Simulation summary

Crystal; System; Theory; Remark; Result
α-cristobalite SiO₂(101) surface with 4.9 single silanol groups per nm²; "C atom (in C9H17N2O3Ti; bonded to H and 2 C; C-C 1.34 to 1.49 Å) of the adsorbed product of the step O-Ti(C5H5)(NMe2)2* + O3 → O-Ti(NMe2)2(C5H5O3)* (earlier: TiCp(NMe2)3 binds at O-H and loses NMe2 as HNMe2), adsorption density 0.61 nm⁻²"; HSE06 ΔSCF on r2SCAN+rVV10 geometries; "not checked against measurements; the product may have lower forms"; core-level C 1s binding-energy shift (relative to C bonded to H, 2 C and Ti in gaseous TiCp(NMe2)3) -0.09 eV
pristine TiN(100); "C atom (in C4H10O3P; bonded to 2 H, C and P) of reacted BuPO3H2 (split into C4H10O3P (on Ti) and H (on Ti)), adsorption density 0.56 nm⁻²"; RPBE ΔSCF on r2SCAN+rVV10 geometries; "not checked against measurements; other products may be lower; the hole is probably overscreened in this small cell; a charge-transfer final state, so the main line may lie higher"; core-level C 1s binding-energy shift (relative to C bonded to 2 H, C and P in gaseous BuPO3H2, after adding the adsorbate-free surface's work function) -2.27 eV
amorphous Si3N4 with 4.3 NH2 and 4.3 NH per nm²; "C atom (in a molecule with no bond to the surface; bonded to N and 2 C) of intact adsorbed aniline, coverage 0.86 per nm²"; PBEsol ΔSCF on r2SCAN+rVV10 geometries; "not checked against measurements; one small patch, and a learned potential made the glass; the surface is metastable, as it has a lower form"; C 1s binding energy shift vs. C bound to N and 2 C in gaseous aniline -1.49 eV
bare Ru(0001) surface; "C atom (in C8H20N2Si; bonded to 3 H and C; C-C 1.53 Å; one of 3 alike) of reacted SiH2(NHtBu)2 (split into C8H21N2Si (on Ru) and H (on Ru)), adsorption density 0.63 nm⁻²"; r2SCAN ΔSCF on r2SCAN+rVV10 geometries; "not checked against measurements; other products may be lower; a charge-transfer final state, so the main line may lie higher"; core-level C 1s binding-energy shift (relative to C bonded to 3 H and C in gaseous SiH2(NHtBu)2, after adding the adsorbate-free surface's work function) -0.43 eV